When an O vacancy near the interface of a SiO$_{2}$ layer on the polar faces of GaN (4.4 Å deep in a-SiO$_{2}$ on Ga-face GaN (0001), interface 1, 2 Si neighbours) is calculated with r2SCAN (remark: one site in one model; shallow levels aren't counted; the defect moves or rebonds away from this site), the stable charge across the gap of GaN is 2 e.
We ran HISS on a Ga dangling bond (backed by three N) with added OH near the interface of Al2SiO5 on GaN(0001) (depth 0.8 Å in the GaN, Ga-polar (0001) face against Al$_{2}$SiO$_{5}$, interface 1) (remark: one site in one model; shallow levels aren't counted; a lower structure may be missing; the passivant also bonds to other atoms) and found that its stable charge across the gap of GaN is 0.00 e.